{"compound": "4H-silicon carbide", "system": "Ga replacing C, 4H structure, defect on C_h with net charge +1 and 2 unpaired electrons, carrier scattering not included, mean over crystal directions", "method": "PBEsol (partly with r2SCAN force constants) + T-matrix and Boltzmann transport", "remark": "the same calculation in r2SCAN missed its lab check on dopants that give free carriers; the defect's scattering is probably a little low; leaves out scattering by the defect's spin or reorientation; from a small supercell, whose images affect the defect strongly; sensitive to a small gap between the defect's levels", "phononic thermal conductivity at room temperature with 1 × 10¹⁷ defects per cubic centimeter [W/m·K]": 419, "κph (T = 300 K, n_def = 1 × 10¹⁸ cm⁻³) [W/m·K]": 380, "lattice thermal conductivity at room temperature for a defect concentration of 1 × 10¹⁹ cm⁻³ [W/m·K]": 267, "300 K lattice thermal conductivity at a defect density of 1E20 cm-3 [W/m·K]": 124}